{"compound": "In3AlAs4", "space_group": "P-43m", "system": "Ta on In's site, an ordered alloy", "method": "HSE06 hybrid DFT", "nearest-neighbour Ta–As distance, charge state +1 [angstrom]": 2.53, "displacement of Ta from the lattice site in charge state +1 [angstrom]": 0.01}
{"compound": "GaAs", "system": "Ta_Ga center", "method": "r2SCAN meta-GGA", "nearest-neighbour Ta–As distance, charge state +2 [angstrom]": 2.48, "displacement of Ta from the lattice site in charge state +2 [angstrom]": 0.09, "nearest-neighbour Ta–As distance, charge state +1 [angstrom]": 2.51, "displacement of Ta from the lattice site in charge state +1 [angstrom]": 0.08, "nearest-neighbour Ta–As distance, charge state 0 [angstrom]": 2.52, "displacement of Ta from the lattice site in charge state 0 [angstrom]": 0.04}